DFT results

* EuOs2B2 (Fddd): r²SCAN heat of formation -0.37 eV/atom
* MgSO4 (I-4): PBE heat of formation -1.91 eV/atom [measured: MgSO4 (orthorhombic): formation enthalpy = -1284.9 kJ/mol (298 K)]
* RbSrBr3 (Cmcm): r2SCAN+rVV10 heat of formation -2.26 eV/atom
* LiV4O8 (I-4m2), no spin: r²SCAN heat of formation -2.46 eV/atom
* FeIn2GaO6 (P-6m2): r2SCAN+U heat of formation -1.93 eV/atom
* Fe4CoRhPd2 (I4/mmm): r²SCAN heat of formation -0.08 eV/atom
* Ba(OH)2·H2O (Pmc21): r²SCAN heat of formation -1.62 eV/atom [measured: Ba(OH)2(H2O) (phase not stated): formation enthalpy = -1.617 eV/atom (298 K)]
* rock-salt MgS (Fm-3m): PBE heat of formation -1.44 eV/atom [measured: formation enthalpy = -1.793 eV/atom (298.15 K)]
* BaCaSiO4 (P3m1): r²SCAN heat of formation -3.25 eV/atom
* RbSiF5 (P4/mmm): r2SCAN+rVV10 heat of formation -3.41 eV/atom
* Ce2ZrO6 (P-3m1): r²SCAN heat of formation -3.68 eV/atom
* Be2MnO3 (Pbca): r2SCAN+U+rVV10 heat of formation -2.58 eV/atom
* Li4AlVN4 (P2/m), no spin: HSE06 heat of formation -0.75 eV/atom
* GeP (Cmmm): r2SCAN+D4 heat of formation 0.23 eV/atom [measured: GeP (C2/m): formation enthalpy = -21 kJ/mol (298.15 K)]
* ScAu2Al (Fm-3m): r²SCAN heat of formation -0.73 eV/atom
* EuTaW4B4 (P4/m): r²SCAN heat of formation 0.03 eV/atom